Relaxed structures from a DFT study of V on Ru's site at the antiphase boundary on (110) in RuAl (Pm-3m)

They can include metastable forms and reference structures, such as a clean host or a free molecule. Learned potentials proposed many of the starting structures, and made any amorphous part.

A guest at one site (Al66Ru65V, net moment 1.1 μB), relaxed in r2SCAN:
132
Lattice="0 8.4377 0 -8.9495 0 0 -1.4916 0.5593 23.3739" pbc="T T T"
Ru -8.94 1.814 0.947
Ru -5.959 1.814 0.946
Ru -2.972 1.814 0.946
Al -7.452 3.924 0.949
Al -4.466 3.923 0.948
Al -1.48 3.924 0.948
Ru -8.939 6.032 0.943
Ru -5.956 6.032 0.945
Ru -2.975 6.032 0.945
Al -7.451 8.143 0.944
Al -4.466 8.144 0.943
Al -1.48 8.143 0.943
Ru -5.957 8.148 3.049
Ru -2.97 8.148 3.048
Al -7.454 1.819 3.061
Al -4.465 1.819 3.051
Al -1.475 1.819 3.061
Ru -8.94 3.93 3.06
Ru -5.958 3.927 3.055
Ru -2.97 3.927 3.055
Al -7.449 6.038 3.053
Al -4.465 6.038 3.057
Al -1.48 6.038 3.052
Ru -8.939 8.145 3.053
Ru -8.938 1.821 5.178
Ru -5.954 1.825 5.154
Ru -2.976 1.825 5.153
Al -7.458 3.928 5.183
Al -4.465 3.934 5.165
Al -1.471 3.926 5.183
Ru -8.94 6.041 5.161
Ru -5.963 6.039 5.156
Ru -2.964 6.039 5.156
Al -4.465 8.145 5.155
Al -7.451 8.151 5.168
Al -1.478 8.152 5.167
Al -7.434 1.811 7.247
Al -4.467 1.811 7.246
Al -1.496 1.811 7.245
Al -4.465 6.031 7.243
Ru -5.956 3.928 7.279
Ru -2.976 3.927 7.279
Al -7.451 6.033 7.257
Al -1.48 6.032 7.258
Ru -5.954 8.138 7.266
Ru -2.976 8.138 7.265
Ru -8.94 8.159 7.324
Ru -8.94 3.899 7.371
Al -4.465 3.949 9.316
Al -7.407 8.143 9.313
Al -1.521 8.14 9.313
Al -4.464 8.203 9.31
Ru -5.965 1.831 9.432
Ru -2.961 1.831 9.428
Al -7.38 4.035 9.35
Al -1.55 4.038 9.35
Ru -8.938 6.073 9.478
Ru -5.926 6.071 9.475
Ru -3.001 6.071 9.476
V -8.944 1.928 9.576
Ru -7.466 2.34 11.543
Ru -1.474 2.338 11.541
Ru -4.473 2.353 11.558
Ru -7.452 6.57 11.581
Ru -4.471 6.582 11.581
Ru -1.488 6.571 11.583
Al -8.946 4.44 11.711
Al -5.953 4.456 11.737
Al -2.989 4.456 11.737
Al -5.962 8.674 11.728
Al -2.981 8.674 11.727
Al -8.944 8.644 11.772
Al -8.946 2.368 13.77
Al -5.962 2.373 13.776
Al -2.977 2.374 13.777
Ru -7.458 4.482 13.761
Ru -4.47 4.481 13.771
Ru -1.481 4.482 13.761
Al -8.944 6.59 13.797
Al -5.959 6.592 13.796
Al -2.981 6.591 13.797
Ru -7.448 8.697 13.774
Ru -4.469 8.704 13.769
Ru -1.492 8.696 13.773
Ru -7.454 2.367 15.876
Ru -4.472 2.367 15.882
Ru -1.487 2.367 15.878
Al -8.945 4.475 15.885
Al -5.965 4.477 15.882
Al -2.977 4.477 15.882
Ru -7.455 6.584 15.893
Ru -4.471 6.583 15.891
Ru -1.486 6.583 15.892
Al -8.945 8.698 15.886
Al -5.96 8.696 15.887
Al -2.981 8.696 15.887
Al -8.945 2.369 17.985
Al -5.965 2.369 17.987
Al -2.978 2.369 17.986
Ru -7.454 4.479 17.999
Ru -4.472 4.478 17.997
Ru -1.489 4.478 17.998
Al -8.946 6.588 17.995
Al -5.962 6.588 17.993
Al -2.979 6.589 17.992
Ru -7.454 8.698 17.997
Ru -4.472 8.699 17.999
Ru -1.488 8.699 17.997
Ru -7.454 2.375 20.101
Ru -4.47 2.375 20.1
Ru -1.487 2.375 20.1
Al -8.944 4.483 20.106
Al -5.961 4.482 20.108
Al -2.979 4.483 20.106
Ru -7.453 6.593 20.103
Ru -4.47 6.593 20.102
Ru -1.487 6.593 20.103
Al -8.944 8.702 20.104
Al -5.962 8.702 20.106
Al -2.977 8.702 20.105
Al -8.944 2.374 22.21
Al -5.959 2.374 22.211
Al -2.975 2.373 22.21
Ru -7.451 4.482 22.214
Ru -4.468 4.483 22.215
Ru -1.485 4.484 22.213
Al -8.941 6.592 22.21
Al -5.959 6.593 22.21
Al -2.977 6.593 22.211
Ru -7.451 8.703 22.212
Ru -4.467 8.702 22.212
Ru -1.484 8.701 22.21

A guest at one site (Al66Ru65V), relaxed in r2SCAN:
132
Lattice="0 8.4377 0 -8.9495 0 0 -1.4916 0.5593 23.3739" pbc="T T T"
Ru -5.959 1.815 0.941
Ru -2.972 1.816 0.941
Al -7.456 3.926 0.948
Al -1.475 3.926 0.947
Ru -5.958 6.033 0.941
Ru -2.972 6.033 0.941
Al -7.464 8.144 0.93
Al -4.465 8.145 0.862
Al -1.468 8.145 0.93
Ru -8.939 1.821 0.956
Al -4.466 3.925 0.957
Ru -8.939 6.03 0.955
Ru -5.984 3.928 3.048
Ru -2.944 3.928 3.047
Ru -5.9 8.147 2.969
Ru -3.028 8.146 2.971
Al -7.45 1.812 3.07
Al -1.48 1.811 3.069
Al -4.465 1.857 3.062
Ru -8.939 3.927 3.092
Al -7.449 6.043 3.07
Al -4.466 5.999 3.062
Al -1.48 6.044 3.069
Ru -8.94 8.147 3.054
Al -7.268 8.143 4.986
Al -1.663 8.142 4.99
Al -4.466 3.926 5.139
Ru -5.957 1.833 5.17
Ru -2.972 1.834 5.17
Al -7.461 3.929 5.181
Al -1.471 3.929 5.181
Ru -5.954 6.026 5.172
Ru -2.977 6.025 5.171
Al -4.466 8.147 5.154
Ru -8.941 1.613 5.348
Ru -8.94 6.231 5.332
V -8.935 8.166 6.975
Al -4.466 1.785 7.262
Al -7.362 1.904 7.313
Al -1.569 1.901 7.313
Ru -8.942 3.923 7.284
Ru -5.922 3.93 7.292
Ru -3.01 3.929 7.293
Al -7.38 5.956 7.309
Al -1.553 5.959 7.309
Al -4.467 6.066 7.269
Ru -6.051 8.143 7.273
Ru -2.886 8.143 7.272
Al -7.436 3.949 9.329
Al -1.493 3.95 9.329
Al -4.464 3.961 9.349
Al -7.456 8.174 9.349
Al -4.465 8.166 9.285
Al -1.472 8.173 9.346
Ru -8.937 1.806 9.454
Ru -5.945 1.823 9.492
Ru -2.979 1.823 9.492
Ru -8.939 6.064 9.453
Ru -5.956 6.06 9.494
Ru -2.973 6.062 9.494
Ru -7.459 2.356 11.572
Ru -4.471 2.357 11.585
Ru -1.486 2.356 11.574
Ru -7.458 6.576 11.579
Ru -4.472 6.568 11.588
Ru -1.486 6.576 11.581
Al -8.946 4.458 11.737
Al -5.966 4.451 11.744
Al -2.977 4.451 11.745
Al -8.946 8.674 11.74
Al -5.959 8.667 11.737
Al -2.982 8.665 11.736
Al -8.944 2.378 13.796
Al -5.965 2.378 13.796
Al -2.975 2.378 13.798
Ru -7.454 4.487 13.773
Ru -4.47 4.484 13.774
Ru -1.484 4.486 13.774
Al -8.944 6.598 13.799
Al -5.962 6.596 13.799
Al -2.977 6.596 13.8
Ru -7.452 8.705 13.772
Ru -4.47 8.705 13.77
Ru -1.486 8.705 13.772
Ru -7.454 2.369 15.891
Ru -4.471 2.368 15.889
Ru -1.487 2.369 15.891
Al -8.944 4.481 15.889
Al -5.962 4.48 15.889
Al -2.98 4.48 15.888
Ru -7.454 6.588 15.892
Ru -4.471 6.587 15.891
Ru -1.488 6.587 15.892
Al -8.943 8.699 15.886
Al -5.962 8.699 15.887
Al -2.98 8.699 15.885
Al -8.944 2.372 17.993
Al -5.962 2.373 17.995
Al -2.98 2.373 17.993
Ru -7.454 4.482 18
Ru -4.471 4.482 18
Ru -1.488 4.483 17.998
Al -8.944 6.592 17.994
Al -5.962 6.591 17.995
Al -2.98 6.592 17.994
Ru -7.454 8.701 17.997
Ru -4.471 8.702 17.997
Ru -1.488 8.702 17.994
Ru -7.454 2.378 20.105
Ru -4.469 2.377 20.105
Ru -1.487 2.379 20.102
Al -8.943 4.485 20.105
Al -5.96 4.485 20.105
Al -2.979 4.485 20.105
Ru -7.454 6.595 20.105
Ru -4.469 6.596 20.105
Ru -1.487 6.593 20.102
Al -8.949 8.704 20.093
Al -5.961 8.704 20.097
Al -2.971 8.704 20.094
Al -8.949 2.377 22.216
Al -5.959 2.374 22.21
Al -2.97 2.377 22.216
Ru -7.449 4.484 22.212
Ru -4.469 4.484 22.213
Ru -1.485 4.485 22.207
Al -8.948 6.592 22.215
Al -5.959 6.594 22.21
Al -2.97 6.592 22.215
Ru -7.461 8.703 22.191
Ru -4.457 8.703 22.19
Ru -1.484 8.703 22.2

A guest at one site (Al66Ru65V), relaxed in r2SCAN:
132
Lattice="0 8.4377 0 -8.9495 0 0 -1.4916 0.5593 23.3739" pbc="T T T"
Ru -8.939 1.814 0.94
Ru -5.909 1.814 0.877
Ru -3.025 1.814 0.874
Al -4.466 3.957 0.947
Ru -5.981 6.033 0.94
Ru -2.949 6.033 0.939
Al -4.467 8.111 0.949
Al -7.455 3.922 0.962
Al -1.478 3.921 0.958
Ru -8.94 6.034 0.982
Al -7.455 8.148 0.963
Al -1.478 8.149 0.96
Al -7.298 1.822 2.903
Al -1.633 1.821 2.887
Al -4.464 6.037 3.022
Al -4.465 1.817 3.063
Ru -5.951 3.938 3.056
Ru -2.976 3.936 3.056
Al -7.464 6.036 3.074
Al -1.467 6.036 3.075
Ru -5.953 8.135 3.057
Ru -2.975 8.136 3.056
Ru -8.942 3.759 3.2
Ru -8.941 8.326 3.214
V -8.96 1.803 4.947
Ru -6.069 1.816 5.16
Ru -2.834 1.817 5.157
Al -4.465 3.873 5.172
Al -7.377 4.01 5.199
Al -1.552 4.022 5.201
Ru -8.937 6.039 5.165
Ru -5.905 6.033 5.165
Ru -3.028 6.032 5.167
Al -1.563 8.039 5.205
Al -7.367 8.051 5.204
Al -4.464 8.19 5.172
Al -4.464 1.807 7.234
Ru -8.939 3.881 7.237
Ru -8.94 8.181 7.237
Al -7.432 1.809 7.303
Al -1.499 1.809 7.314
Ru -5.95 3.912 7.299
Ru -2.981 3.911 7.297
Al -7.443 6.028 7.258
Al -4.466 6.027 7.287
Al -1.488 6.027 7.259
Ru -5.95 8.144 7.301
Ru -2.981 8.144 7.301
Al -7.456 3.947 9.312
Al -1.472 3.947 9.312
Al -4.464 3.954 9.338
Al -7.459 8.167 9.313
Al -4.464 8.165 9.338
Al -1.47 8.166 9.315
Ru -8.939 1.827 9.479
Ru -5.95 1.828 9.49
Ru -2.979 1.828 9.493
Ru -8.939 6.038 9.468
Ru -5.964 6.045 9.485
Ru -2.964 6.045 9.485
Ru -7.451 2.359 11.579
Ru -4.471 2.36 11.587
Ru -1.489 2.359 11.581
Ru -7.457 6.58 11.574
Ru -4.472 6.576 11.58
Ru -1.487 6.58 11.576
Al -8.946 4.457 11.727
Al -5.965 4.455 11.736
Al -2.978 4.455 11.735
Al -8.946 8.677 11.734
Al -5.964 8.67 11.735
Al -2.978 8.671 11.737
Al -8.943 2.383 13.794
Al -5.963 2.383 13.796
Al -2.978 2.382 13.796
Ru -7.454 4.491 13.769
Ru -4.47 4.491 13.771
Ru -1.485 4.491 13.768
Al -8.943 6.602 13.794
Al -5.963 6.601 13.795
Al -2.978 6.601 13.795
Ru -7.453 8.709 13.77
Ru -4.47 8.708 13.77
Ru -1.486 8.709 13.771
Ru -7.454 2.373 15.888
Ru -4.471 2.373 15.887
Ru -1.487 2.373 15.885
Al -8.944 4.485 15.885
Al -5.963 4.485 15.887
Al -2.979 4.485 15.885
Ru -7.454 6.592 15.889
Ru -4.471 6.592 15.889
Ru -1.487 6.592 15.888
Al -8.944 8.704 15.886
Al -5.962 8.704 15.887
Al -2.98 8.704 15.886
Al -8.949 2.376 17.982
Al -5.962 2.376 17.985
Al -2.975 2.375 17.982
Ru -7.455 4.487 18
Ru -4.47 4.487 18
Ru -1.488 4.488 17.996
Al -8.945 6.594 17.993
Al -5.962 6.594 17.994
Al -2.98 6.595 17.992
Ru -7.455 8.703 18.001
Ru -4.471 8.704 18
Ru -1.488 8.703 17.996
Ru -7.462 2.379 20.085
Ru -4.462 2.379 20.085
Ru -1.487 2.379 20.092
Al -8.95 4.488 20.108
Al -5.961 4.487 20.105
Al -2.972 4.488 20.108
Ru -7.453 6.598 20.106
Ru -4.47 6.598 20.106
Ru -1.487 6.597 20.1
Al -8.95 8.705 20.109
Al -5.961 8.706 20.106
Al -2.972 8.705 20.108
Al -5.96 2.377 22.141
Al -8.954 2.376 22.197
Al -2.964 2.376 22.197
Ru -7.455 4.486 22.209
Ru -4.465 4.487 22.208
Ru -1.484 4.49 22.218
Al -8.952 6.595 22.217
Al -5.96 6.594 22.222
Al -2.966 6.595 22.217
Ru -7.454 8.703 22.21
Ru -4.465 8.703 22.209
Ru -1.484 8.701 22.219

A guest at one site (Al66Ru65V), relaxed in r2SCAN:
132
Lattice="0 8.4377 0 -8.9495 0 0 -1.4916 0.5593 23.3739" pbc="T T T"
Ru -6.016 1.827 0.949
Ru -2.699 1.834 0.947
Al -4.46 3.901 0.942
Al -7.338 4.022 0.926
Al -1.6 4.133 0.925
Ru -8.916 6.033 0.948
Ru -5.913 6.073 0.945
Ru -3.052 6.077 0.947
Al -1.499 8.034 0.94
Al -7.434 8.133 0.941
Al -4.457 8.231 0.938
V -0.162 1.966 1.007
Ru -8.952 3.765 2.89
Al -4.454 1.811 3.048
Ru -5.945 8.13 3.047
Ru -2.977 8.136 3.045
Ru -8.944 8.201 3.003
Al -7.372 1.781 3.136
Ru -5.953 3.917 3.054
Ru -2.968 3.913 3.05
Al -7.455 6.025 3.055
Al -4.467 6.018 3.098
Al -1.473 6.028 3.052
Al -1.567 1.777 3.24
Al -7.456 3.914 5.142
Ru -8.939 6.021 5.145
Ru -8.927 1.814 5.183
Ru -5.932 1.812 5.193
Ru -3.016 1.812 5.221
Al -4.466 3.94 5.164
Al -1.477 3.913 5.154
Ru -5.974 6.03 5.174
Ru -2.959 6.03 5.169
Al -7.45 8.136 5.154
Al -4.466 8.116 5.167
Al -1.482 8.136 5.166
Al -7.448 1.802 7.271
Al -4.476 1.803 7.305
Al -1.478 1.802 7.27
Ru -8.941 3.917 7.277
Ru -5.961 3.916 7.283
Ru -2.974 3.913 7.286
Al -7.456 6.021 7.259
Al -4.464 6.022 7.256
Al -1.48 6.021 7.256
Ru -8.941 8.131 7.282
Ru -5.96 8.131 7.288
Ru -2.976 8.133 7.291
Al -7.452 3.947 9.317
Al -4.466 3.948 9.319
Al -1.479 3.946 9.316
Al -7.451 8.163 9.32
Al -4.466 8.163 9.324
Al -1.48 8.164 9.319
Ru -8.94 1.822 9.483
Ru -5.96 1.824 9.488
Ru -2.972 1.824 9.488
Ru -8.941 6.043 9.479
Ru -5.957 6.041 9.478
Ru -2.973 6.041 9.479
Ru -7.457 2.362 11.579
Ru -4.472 2.362 11.58
Ru -1.488 2.363 11.578
Ru -7.455 6.579 11.575
Ru -4.472 6.58 11.574
Ru -1.488 6.58 11.575
Al -8.945 4.458 11.732
Al -5.964 4.457 11.732
Al -2.98 4.458 11.731
Al -8.946 8.675 11.731
Al -5.964 8.675 11.734
Al -2.979 8.675 11.733
Al -8.947 2.383 13.788
Al -5.962 2.383 13.79
Al -2.976 2.382 13.789
Ru -7.453 4.491 13.769
Ru -4.47 4.491 13.77
Ru -1.487 4.491 13.768
Al -8.943 6.601 13.791
Al -5.962 6.601 13.792
Al -2.98 6.601 13.789
Ru -7.454 8.709 13.768
Ru -4.47 8.709 13.769
Ru -1.486 8.707 13.767
Ru -7.457 2.375 15.878
Ru -4.468 2.375 15.879
Ru -1.487 2.375 15.881
Al -8.948 4.488 15.885
Al -5.963 4.486 15.887
Al -2.975 4.487 15.886
Ru -7.453 6.593 15.888
Ru -4.471 6.593 15.887
Ru -1.488 6.595 15.881
Al -8.946 8.705 15.885
Al -5.963 8.705 15.883
Al -2.977 8.706 15.885
Al -8.944 2.375 17.978
Al -5.97 2.378 17.959
Al -2.972 2.375 17.981
Ru -7.46 4.488 17.999
Ru -4.467 4.487 17.995
Ru -1.485 4.489 18
Al -8.953 6.595 17.99
Al -5.961 6.594 17.993
Al -2.972 6.595 17.991
Ru -7.454 8.703 17.997
Ru -4.472 8.706 17.993
Ru -1.486 8.703 17.995
Ru -7.438 2.38 20.082
Ru -4.5 2.379 20.058
Ru -1.471 2.378 20.08
Al -8.957 4.487 20.127
Al -5.96 4.503 20.097
Al -2.965 4.484 20.114
Ru -7.466 6.597 20.091
Ru -4.457 6.598 20.093
Ru -1.486 6.594 20.111
Al -8.947 8.704 20.115
Al -5.962 8.691 20.107
Al -2.971 8.707 20.104
Al -3.019 2.357 22.06
Al -8.903 2.361 22.164
Al -5.95 2.372 22.225
Ru -7.439 4.48 22.198
Ru -4.47 4.476 22.202
Al -8.946 6.59 22.209
Al -5.959 6.593 22.174
Al -2.972 6.595 22.211
Ru -7.447 8.702 22.211
Ru -4.464 8.71 22.211
Ru -1.494 4.391 22.321
Ru -1.487 8.747 22.252

A guest at one site (Al66Ru65V), relaxed in r2SCAN:
132
Lattice="0 8.4377 0 -8.9495 0 0 -1.4916 0.5593 23.3739" pbc="T T T"
Ru -5.956 1.718 0.85
Al -7.439 3.923 0.94
Al -4.475 3.922 0.94
Ru -5.956 6.122 0.854
Al -1.482 8.142 0.923
Ru -8.944 1.814 0.951
Ru -2.969 1.813 0.951
Al -1.483 3.922 0.981
Ru -8.946 6.029 0.952
Ru -2.968 6.03 0.952
Al -7.518 8.14 1.052
Al -4.398 8.14 1.055
Al -7.439 1.812 3.044
Al -4.475 1.812 3.044
Ru -5.956 3.923 3.035
Al -7.438 6.036 3.044
Al -4.475 6.036 3.045
Al -1.481 1.835 3.06
Ru -8.923 3.924 3.06
Ru -2.99 3.923 3.062
Al -1.481 6.013 3.061
Ru -8.971 8.142 3.091
Ru -5.957 8.143 3.067
Ru -2.94 8.143 3.09
Ru -8.937 1.818 5.163
Ru -5.956 1.819 5.161
Ru -2.976 1.818 5.163
Al -7.44 3.924 5.164
Al -4.475 3.924 5.164
Al -1.481 3.924 5.161
Ru -8.937 6.035 5.163
Ru -5.957 6.034 5.161
Ru -2.975 6.035 5.163
Al -7.444 8.143 5.175
Al -4.47 8.143 5.174
Al -1.482 8.143 5.206
Al -7.446 1.808 7.257
Al -4.469 1.808 7.257
Al -1.483 1.807 7.257
Ru -8.941 3.918 7.282
Ru -5.957 3.918 7.288
Ru -2.974 3.918 7.281
Al -7.446 6.026 7.257
Al -4.469 6.025 7.256
Al -1.483 6.026 7.257
Ru -8.937 8.137 7.293
Ru -5.958 8.137 7.29
Ru -2.978 8.137 7.294
Al -7.449 3.952 9.32
Al -4.463 3.952 9.32
Al -1.482 3.952 9.318
Al -7.445 8.171 9.325
Al -4.467 8.171 9.326
Al -1.481 8.171 9.324
Ru -8.939 1.83 9.475
Ru -5.956 1.83 9.477
Ru -2.972 1.829 9.476
Ru -8.939 6.047 9.475
Ru -5.956 6.047 9.477
Ru -2.973 6.048 9.476
Ru -7.454 2.362 11.573
Ru -4.472 2.362 11.574
Ru -1.488 2.362 11.574
Ru -7.454 6.579 11.573
Ru -4.471 6.58 11.574
Ru -1.488 6.58 11.574
Al -8.947 4.457 11.73
Al -5.961 4.457 11.73
Al -2.979 4.457 11.732
Al -8.943 8.676 11.724
Al -5.965 8.676 11.725
Al -2.98 8.677 11.726
Al -8.941 2.384 13.794
Al -5.964 2.384 13.793
Al -2.978 2.383 13.792
Ru -7.453 4.491 13.762
Ru -4.469 4.491 13.768
Ru -1.487 4.491 13.768
Al -8.942 6.601 13.793
Al -5.964 6.601 13.793
Al -2.978 6.602 13.793
Ru -7.452 8.71 13.76
Ru -4.473 8.71 13.757
Ru -1.482 8.71 13.756
Al -2.978 8.704 15.843
Ru -7.453 2.376 15.889
Ru -4.473 2.374 15.887
Ru -1.485 2.374 15.887
Al -8.935 4.485 15.886
Al -5.971 4.485 15.886
Al -2.979 4.485 15.888
Ru -7.454 6.591 15.889
Ru -4.473 6.592 15.887
Ru -1.485 6.591 15.887
Al -8.94 8.705 15.875
Al -5.966 8.704 15.875
Al -8.935 2.373 18.005
Al -5.972 2.374 18.006
Al -2.979 2.397 17.989
Ru -7.454 4.486 18.015
Ru -4.488 4.486 17.989
Ru -1.471 4.486 17.988
Al -8.935 6.597 18.006
Al -5.972 6.597 18.006
Al -2.98 6.574 17.99
Ru -7.453 8.704 17.983
Ru -4.439 8.705 17.959
Ru -1.52 8.704 17.96
Al -9.012 8.707 19.995
Al -5.893 8.707 19.998
Ru -4.464 2.38 20.098
Ru -1.492 2.38 20.098
Al -8.935 4.487 20.11
Al -5.971 4.487 20.11
Al -2.977 4.487 20.068
Ru -4.466 6.596 20.099
Ru -1.492 6.596 20.098
Al -2.979 8.705 20.127
Ru -7.454 2.288 20.196
Ru -7.454 6.692 20.2
Al -2.976 2.316 22.212
Al -9.013 2.476 22.211
Al -5.888 2.476 22.21
Ru -7.451 4.484 22.212
Ru -4.409 4.485 22.211
Ru -1.543 4.484 22.212
Al -9.014 6.493 22.214
Al -5.888 6.493 22.213
Al -2.976 6.653 22.212
Ru -10.287 8.703 22.21
V -7.451 8.703 22.212
Ru -4.615 8.703 22.214

A guest at one site (Al66Ru65V), relaxed in r2SCAN:
132
Lattice="0 8.4377 0 -8.9495 0 0 -1.4916 0.5593 23.3739" pbc="T T T"
Ru -5.958 1.653 0.761
Al -7.442 3.917 0.942
Al -4.476 3.917 0.941
Ru -8.949 6.018 0.947
Ru -2.968 6.018 0.948
Ru -5.958 6.069 0.916
Al -1.483 8.137 0.928
Ru -8.944 1.808 0.961
Ru -2.973 1.807 0.961
Al -1.485 3.909 0.988
Al -7.525 8.099 1.045
Al -4.394 8.099 1.046
Al -7.435 1.805 3.038
Al -4.482 1.805 3.039
Ru -5.957 3.913 3.04
Al -1.483 1.835 3.066
Ru -8.921 3.921 3.064
Ru -2.994 3.921 3.066
Al -7.447 6.034 3.056
Al -4.469 6.034 3.057
Al -1.483 6.011 3.061
Ru -8.972 8.142 3.09
Ru -5.958 8.142 3.058
Ru -2.943 8.142 3.089
Ru -8.937 1.817 5.162
Ru -5.958 1.819 5.157
Ru -2.98 1.817 5.162
Al -7.442 3.924 5.169
Al -4.475 3.924 5.169
Al -1.483 3.923 5.163
Ru -8.941 6.036 5.167
Ru -5.958 6.034 5.164
Ru -2.974 6.035 5.167
Al -7.443 8.142 5.173
Al -4.473 8.141 5.172
Al -1.484 8.144 5.205
Al -7.447 1.806 7.257
Al -4.472 1.806 7.257
Al -1.484 1.806 7.257
Ru -8.944 3.916 7.284
Ru -5.959 3.917 7.289
Ru -2.975 3.916 7.284
Al -7.448 6.024 7.258
Al -4.47 6.024 7.258
Al -1.484 6.025 7.26
Ru -8.938 8.136 7.292
Ru -5.959 8.135 7.288
Ru -2.98 8.136 7.293
Al -1.484 3.95 9.32
Al -7.451 3.95 9.321
Al -4.465 3.95 9.321
Al -7.447 8.169 9.324
Al -4.469 8.169 9.326
Al -1.482 8.169 9.324
Ru -8.94 1.828 9.475
Ru -5.958 1.828 9.477
Ru -2.974 1.827 9.476
Ru -8.94 6.045 9.476
Ru -5.958 6.045 9.478
Ru -2.975 6.046 9.476
Ru -7.455 2.359 11.573
Ru -4.473 2.36 11.575
Ru -1.489 2.359 11.574
Ru -7.456 6.576 11.573
Ru -4.473 6.578 11.575
Ru -1.49 6.578 11.574
Al -8.948 4.455 11.73
Al -5.962 4.455 11.73
Al -2.98 4.455 11.731
Al -8.944 8.674 11.725
Al -5.966 8.674 11.726
Al -2.981 8.675 11.727
Al -8.941 2.382 13.794
Al -5.966 2.382 13.793
Al -2.979 2.381 13.793
Ru -7.454 4.49 13.761
Ru -4.469 4.488 13.767
Ru -1.488 4.488 13.768
Al -8.943 6.6 13.792
Al -5.965 6.6 13.792
Al -2.979 6.601 13.79
Ru -7.454 8.708 13.763
Ru -4.474 8.709 13.759
Ru -1.483 8.71 13.758
Al -2.98 8.705 15.846
Ru -7.454 2.376 15.893
Ru -4.476 2.373 15.888
Ru -1.484 2.373 15.888
Al -8.937 4.485 15.882
Al -5.971 4.485 15.883
Al -2.98 4.484 15.889
Ru -7.455 6.59 15.886
Ru -4.472 6.592 15.883
Ru -1.488 6.592 15.883
Al -8.939 8.703 15.879
Al -5.969 8.702 15.879
Al -8.931 2.366 18.011
Al -5.978 2.367 18.013
Al -2.98 2.397 17.984
Ru -7.456 4.476 18.012
Ru -4.492 4.484 17.987
Ru -1.469 4.484 17.986
Al -8.944 6.595 17.994
Al -5.965 6.595 17.994
Al -2.981 6.572 17.989
Ru -7.455 8.704 17.993
Ru -4.441 8.705 17.961
Ru -1.521 8.704 17.962
Al -9.019 8.663 20.004
Al -5.888 8.665 20.007
Ru -4.467 2.374 20.089
Ru -1.491 2.373 20.089
Al -8.938 4.481 20.11
Al -5.971 4.48 20.11
Al -2.978 4.473 20.064
Ru -7.455 6.635 20.136
Ru -4.466 6.584 20.103
Ru -1.495 6.585 20.103
Al -2.98 8.7 20.123
Ru -7.456 2.221 20.288
Al -2.978 2.369 22.212
Al -5.8 2.549 22.211
Al -9.104 2.551 22.212
Ru -7.452 4.488 22.213
Ru -4.408 4.555 22.212
Ru -1.547 4.554 22.214
Al -8.945 6.573 22.212
Al -5.96 6.575 22.212
Al -2.977 6.703 22.212
Ru -10.311 8.731 22.211
Ru -4.591 8.73 22.214
V -7.454 8.953 22.212
